Computed values

amorphous InGaZnO4 of low density (5.53 g/cm³), O atom (bonded to 1 In, 1 Ga and 2 Zn; 3.98 Å from the defect) at interstitial H (charge +1; as a hydroxyl; nearest metals Ga at 2.3 Å, Zn at 2.4 Å, Zn at 2.5 Å, Zn at 2.5 Å and Ga at 2.9 Å) | HSE06 on r2SCAN geometries (remark: such values missed their lab check; a learned potential made the glass) | quadrupole coupling C_Q of ¹⁷O: 2.38 MHz
gallium(III) arsenide (space group F-43m), Au_Ga at the Ga core of the perfect 60° dislocation, Burgers vector 1/2⟨110⟩, line along ⟨110⟩, glide plane (111), core structure: glide set, with a 5/7 ring and a single period, one defect per 16.0 Å of line | HSE06 on r2SCAN geometries (remark: the same calculation in r2SCAN missed its lab check in Si) | binding energy to the dislocation (positive if they attract, charge 0): 1.80 eV
ferroelectric orthorhombic hafnia, Y_{Hf}, charge +1, spin 1, about C1 symmetry, nucleus: Hf with 7 O at 2.05 to 2.21 Å, 4.2 Å from the atom with the most spin | PBEsol on HSE06 geometries (remark: a lower, rearranged state exists; the defect's images may have set the spin's place; the electron may be partly the host's own; the isotropic part lacks core polarization) | isotropic ¹⁷⁷Hf hyperfine coupling a: -8.35 MHz | axial ¹⁷⁷Hf hyperfine coupling b (A∥ = a + 2b): 0.24 MHz
Si-O bond breaking by HF(aq) in SiO2 modeled as a Si(OH)2F-OSiH3 cluster, 6 additional explicit water molecules, 1 M etchant, associative mechanism | LC-ωPBE-D3(BJ)/SMD//B3LYP-D4 (remark: this method missed its lab check) | Gibbs energy of the product complex relative to the separated reactants (25 °C): 25.4 kJ/mol
bare (101) surface of anatase TiO2, ordered monolayer of the carboxylic acid C12H24O3 (R-COOH → RCOO* + H*, R = 11-hydroxyundecyl, H* on a surface anion), surface density 3.45 molecules per nm², 2 in each cell | r2SCAN+rVV10 on rev-vdW-DF2 geometries (remark: not checked against measurements) | reaction energy per molecule (from the uncoated surface and the gas, negative if favourable): -2.31 eV
monoclinic ZrO2 (space group P21/c), Cl on O's site next to Ge on Zr's site, charge 0, spin 1/2, on the O site with 3 Zr at a mean 2.09 Å, about C1 symmetry, nucleus: Ge with 4 O at 1.82 to 2.16 Å and 1 Cl at 2.43 Å, part of the defect and with the most spin | HSE (remark: this charge is never the stable one) | net spin on the atom (in its Voronoi cell): 0.442 electrons | net s spin on the atom (in its PAW sphere): 0.309 electrons | net p spin on the atom (in its PAW sphere): 0.104 electrons
R3m γ-InSe with 6.25% Br_Se (Br concentration 1.1×10²¹ cm⁻³), layered bulk, periodic neutral impurities, site with 3 In neighbors in the layer's upper half (z), cell held at the host r2SCAN+rVV10 lattice, point group 3m at the dopant, SOC neglected | r2SCAN on r2SCAN+rVV10 geometries (remark: not checked against measurements; another form is close in energy, and other methods may prefer it; its carriers are neither clearly free nor bound; the conduction band edge is ill-defined) | shift on doping of the lowest level into which the conduction band edge splits (majority spin): -0.393 eV | spectral weight of the lowest level into which the conduction band edge splits (majority spin): 18 % | shift on doping of the second-lowest level into which the conduction band edge splits (majority spin): 0.018 eV | spectral weight of the second-lowest level into which the conduction band edge splits (majority spin): 80 %
the gas-phase ligand exchange MoBr4 + Al(CH3)3 → Mo(CH3)Br3 + Al(CH3)2Br | ωB97X-D3(BJ) (ωB97X-V for some structures) | transition-state entropy at 298 K and 1 bar (relative to the separated reactants, triplet path, step 2 of 2): -192.3 J/(mol K) | zero-point contribution to the transition-state enthalpy (relative to the separated reactants, triplet path, step 2 of 2): 7.4 kJ/mol
(Y, H)-codoped ZrO2 in the antipolar Pbca structure (3.12% cation and 1.56% anion substitution, respectively), fully relaxed, single Zr31YO63H SQS | r2SCAN+rVV10 | mean Bader charge of Y: 2.22 e | mean Bader charge of Zr: 2.69 e | mean Bader charge of O: -1.35 e | mean Bader charge of H: -0.66 e
4H-silicon carbide, Be_{Si}–Cl_{C} center, 4H polytype, charge 0, spin 1/2, on the hexagonal site of C and the quasi-cubic site of Si, about C1 symmetry, nucleus: Si with 3 C at 1.83 Å, 1 Cl at 2.50 Å and 3 Si at 2.63 to 2.65 Å, with the most spin | DD-PBE0 on HSE06 geometries (remark: the isotropic part lacks core polarization) | isotropic ²⁹Si hyperfine coupling a: -95.3 MHz | axial ²⁹Si hyperfine coupling b (A∥ = a + 2b): -44.1 MHz
a-In-Zn-O (cation ratio In:Zn = 1:5), O atom (bonded to 1 In and 3 Zn; 2.31 Å from the defect) at an O vacancy with one H 2.3 Å away (charge -1; as H on metal; the missing O was bonded to 1 In and 4 Zn; the metals nearest to the vacant site are Zn at 1.5 Å, Zn at 1.7 Å, Zn at 2.0 Å, Zn at 2.4 Å and In at 2.4 Å) | HSE06 on r2SCAN geometries (remark: such values missed their lab check; a learned potential made the glass; it may ionize in a larger cell; metals trap two of the electrons, and in HSE06 such forms are almost never as stable as charge +1) | quadrupole coupling C_Q of ¹⁷O: 2.43 MHz
amorphous In-Ga-Zn oxide (In:Ga:Zn = 1:4:1), O atom (bonded to 1 In, 2 Ga and 1 Zn; 2.82 Å from the defect) at interstitial H (charge -1; as H on metal; nearest metals Ga at 1.6 Å, Ga at 2.1 Å, In at 3.1 Å, Ga at 3.3 Å and Ga at 3.4 Å) | LAK on r2SCAN geometries (remark: such values missed their lab check; a learned potential made the glass; usually not the lowest form at this charge; includes a lasting rearrangement of the glass; the sign means little, as η is near 1) | quadrupole coupling C_Q of ¹⁷O: 1.15 MHz
alpha-cristobalite SiO2 (101) surface carrying 4.9 × 10¹⁴ single silanols/cm², band of the O-H stretch of weakly hydrogen-bonded OH bonded to Si (the higher in wavenumber of 2 such; one mode per cell) at the reacting site before the step O-HfBr3* + NH3 → O-HfBr2(NH2)* + HBr (earlier: HfBr4 binds at O-H and loses Br as HBr), supercell cross-section 1.6 nm² | r2SCAN+rVV10 (remark: such values missed their lab check in r2SCAN+rVV10) | harmonic wavenumber: 3779 cm-1 | harmonic wavenumber with D in place of H: 2753 cm-1
the aqueous cleavage of the Si-O bond of SiF3-OHf(OH)3 (a cluster model of a silicate of Hf) by H3PO4, 3 further explicit waters, etchant at 1 mol/L, associative path | ωB97M-V/C-PCM//B3LYP-D4 (remark: this method missed its lab check; the metal has fewer neighbors than in many solids, so may react far more easily than its film; the metal may hold too few waters; forms with a further bridge, which can be much lower, were left out) | Gibbs energy barrier at 25 °C (largest rise from the reactants or any minimum reached first): 61.2 kJ/mol | log10 of the Eyring rate per bond in s⁻¹ (25 °C, 1 mol/L of etchant): 2.1
(0001) surface of β-Si3N4 covered with NH2 (6.0 nm⁻²) and NH (6.0 nm⁻²), reaction N-SiH2(NMe2)* + NH3 → N-SiH2(NH2)* + HNMe2 (co-reactant's ligand exchange; following N-H* + SiH2(NMe2)2 → N-SiH2(NMe2)* + HNMe2; the grafted Si is bonded to one NH of the surface), slab area 1.50 nm² per cell | r2SCAN+rVV10 (remark: this method missed its lab check on barriers) | activation barrier (from the adsorbed state): 1.40 eV | transition-state energy (relative to the separated reactants): 1.13 eV | reverse barrier (from the adsorbed products): 1.25 eV
gaseous SnF2I, name: difluoroiodotin | binary-encounter-Bethe (BEB) theory on G0W0 levels//ωB97X-D3(BJ) (remark: not checked against measurements) | electron-impact ionization rate coefficient (Maxwellian electrons, kT = 2 eV): 2.9e-16 m³/s | electron-impact ionization rate coefficient (Maxwellian electrons, kT = 3 eV): 2.4e-15 m³/s | electron-impact ionization rate coefficient (Maxwellian electrons, kT = 5 eV): 1.6e-14 m³/s | electron-impact ionization rate coefficient (Maxwellian electrons, kT = 10 eV): 7.8e-14 m³/s
amorphous In-Ga-Zn-O (In:Ga:Zn = 2:1:1), metal atom (of those within 4 Å) whose 1s level changes most at an O vacancy (charge +2) | r2SCAN ΔSCF (remark: not checked against measurements; a learned potential made the glass; without the cell's charged background, about 0.2 eV higher per unit of positive charge; some sites include a lasting rearrangement of the glass) | core-level In 3d binding-energy shift (relative to its element's mean in the defect-free film, mean over 17 sites where that is In): 0.40 eV | core-level In 3d binding-energy shift (relative to its element's mean in the defect-free film, lowest of 17 sites where that is In): -0.77 eV | core-level In 3d binding-energy shift (relative to its element's mean in the defect-free film, highest of 17 sites where that is In): 0.81 eV | core-level In 3d binding-energy shift (relative to its element's mean in the defect-free film, mean over the 9 sites where it's bonded to 5 O): 0.38 eV
the aqueous cleavage of the Si-O bond of Si(CF3)(OH)2-OSiH3 (a cluster model of a low-k film or a silane's monolayer) by water (helped by H3PO4), 3 further explicit waters, etchant at 1 mol/L, associative path | ωB97M-V/C-PCM//B3LYP-D4 (remark: this method missed its lab check) | Gibbs energy barrier at 25 °C (largest rise from the reactants or any minimum reached first): 77.0 kJ/mol | log10 of the Eyring rate per bond in s⁻¹ (25 °C, 1 mol/L of etchant): -0.7
a-In-Ga-O (cation ratio In:Ga = 1:1), Ga atom (bonded to 5 O and 1 H; to 5 O without the defect; 1.73 Å from the defect) at interstitial H (charge -1; as H on metal; nearest metals Ga at 1.5 Å, Ga at 1.7 Å, Ga at 2.9 Å, In at 3.0 Å and In at 3.3 Å) | HSE06 on r2SCAN geometries (remark: such values missed their lab check; a learned potential made the glass; usually not the lowest form at this charge) | quadrupole coupling C_Q of ⁷¹Ga: -9.7 MHz
aluminum arsenide (space group F-43m), O substituting for As at the As core of a 90° Shockley partial, Burgers vector 1/6⟨112⟩, line along ⟨110⟩, glide plane (111), core structure: glide set, with the double-period reconstruction, one defect per 16.1 Å of line | r²SCAN (remark: not checked against measurements; includes the potential of a charged line, which depends on the cell) | transition level above the bulk valence band (-1/-3, at the core): 1.05 eV
zinc-blende gallium(III) phosphide (space group F-43m), Li_{i} | DD-RSH-CAM + a hydrogenic model with r2SCAN's band mass (remark: a lower state may be missing; this method missed its lab check) | transition level above valence band (+1/0): 2.28 eV | transition level below conduction band (+1/0): 0.03 eV; vs experimental value: GaP (F-43m): defect level below the conduction band 86 meV (for Li, donor, interstitial with four Ga neighbours, associated with another defect)
a-Ga-Zn-O (cation ratio Ga:Zn = 1:2), Ga atom (bonded to 4 O at 1.80 to 1.88 Å) (the 2nd highest in coupling of 3 such), sample 4, generated by quenching, no defect introduced | LAK on r2SCAN geometries (remark: such values missed their lab check; a learned potential made the glass) | quadrupole coupling C_Q of ⁷¹Ga: 14.5 MHz
niobium mononitride (space group Fm-3m), isotropic in-plane tensile strain, (111) orientation, out-of-plane lattice spacing optimized | RPBE (remark: not checked against measurements; in r2SCAN the structure is unstable, or nearly so, even before it's strained; earlier instabilities weren't tested) | ideal biaxial strength (first peak of the true stress): 33.5 GPa | engineering biaxial strain at the peak stress: 14 %
S diffusion along the coincidence interface of Cu(111) with Ru(0001), 13:12 coincidence cell, rotation angle 16.1°, Ru strained by -2.7% and -2.7% | r²SCAN (remark: this method missed its lab check; an idealized interface) | migration barrier of the pair of substitutional S and a vacancy on Cu sites (along [-101]): 1.24 eV | migration barrier of the pair of substitutional S and a vacancy on Cu sites (along [1-21]): 1.24 eV | migration barrier of the S interstitial or interstitialcy (along [-101]): 1.18 eV | migration barrier of the S interstitial or interstitialcy (along [1-21]): 1.18 eV
diamond cubic silicon, Se_{Si}–Sn_{Si} center, N↑ − N↓ equivalent to 1 μB at q = +1 and 0 μB at q = 0 | HSE | transition level above valence band (+1/0): 0.95 eV | transition level below conduction band (+1/0): 0.19 eV
Ru(cyclo-CCHCHCHCH)(CH3)(CO)2* → Ru(CH3)(CO)2* + cyclo-CCHCHCHCH* on Ru(0001) | harmonic transition-state theory on optB88-vdW//rev-vdW-DF2 (remark: the same calculation in rev-vdW-DF2 missed its lab check on barriers; a ligand is bound by another atom than usual; an adsorbate's ring lies on the surface, and has nearly left its metal) | log10 of the forward rate constant in s⁻¹ (200 °C): 2.6 | log10 of the forward rate constant in s⁻¹ (300 °C): 4.4 | log10 of the forward rate constant in s⁻¹ (400 °C): 5.7
oxygen vacancy in amorphous mixed In–Mg oxide, metal ratio In:Mg = 5:1, mean over 5 O sites surrounded by 4 In, EF at the conduction-band minimum, referenced to ½O2 | HSE (remark: a learned potential made the glass; not checked against measurements; some of its traps are shallow in r2SCAN, and may ionise in a larger cell) | formation energy (charge 0): 3.24 eV
amorphous In-Ga oxide (In:Ga = 2:1), O atom (bonded to 3 In and 1 Ga; 3.65 Å from the defect) at interstitial H (charge +1; as a hydroxyl; nearest metals In at 2.5 Å, In at 2.7 Å, In at 2.7 Å, In at 2.8 Å and In at 2.9 Å) | r²SCAN (remark: not checked against measurements; a learned potential made the glass; without the cell's charged background, about 0.2 eV higher per unit of positive charge; with the core hole its sign may differ) | initial-state O 1s binding-energy shift (relative to its element's mean in the defect-free film): 0.21 eV | initial-state O 1s binding-energy shift (relative to the same atom without the defect): 0.19 eV
wurtzite zinc(II) oxide, Al_{Zn}–Li_{Zn} center, charge 0, Cs symmetry, local vibrational mode: the highest of 10, mainly a stretch of O-Al | r²SCAN (remark: its lab check passed, but had no case like this) | isotope shift of the harmonic wavenumber (¹⁸O in place of ¹⁶O at an O 1.76 Å from the defect's Al): -21.6 cm-1
lanthanum substituting for silicon near the interface of amorphous La2O3 on amorphous SiO2, site in the amorphous SiO2 film, 6.1 Å off interface 1, CN = 4 (O) | TASK (remark: one site in one model; shallow levels aren't counted) | stable charge across the gap of amorphous La2O3: -1 e
Co(CH2CHCH2)(CO)3* → Co(CH2CHCH2)(CO)2* + CO* on the (100) face of CoSi, Co/Si-terminated, with 2.6 N(CH3)2 nm⁻² preadsorbed, cell cross-section 1.56 nm^2 | harmonic transition-state theory on optB88-vdW//rev-vdW-DF2 (remark: the same calculation in rev-vdW-DF2 missed its lab check on clean surfaces' barriers; may be too fast, as any rise to the separated fragments isn't counted) | log10 of the reaction probability per collision from the gas (300 °C, if the layer doesn't block it): 0.0
a C dangling bond (backed by three Si) with added F near the interface of SiO2 on the polar faces of 4H-SiC (model 2), 1.0 Å into the 4H-SiC from interface 2, the C face, (000-1), of 4H-SiC against SiO2 | HSE (remark: one site in one model; the site was built around H, so may be tight; a lower structure may be missing; not checked against measurements) | binding energy (positive if bound) relative to interstitial F 7.2 Å into the 4H-SiC (Fermi level at the VBM of 4H-SiC): 3.54 eV | binding energy (positive if bound) relative to interstitial F 7.2 Å into the 4H-SiC (Fermi level at mid-gap of 4H-SiC): 3.83 eV | binding energy (positive if bound) relative to interstitial F 7.2 Å into the 4H-SiC (Fermi level at the CBM of 4H-SiC): 0.71 eV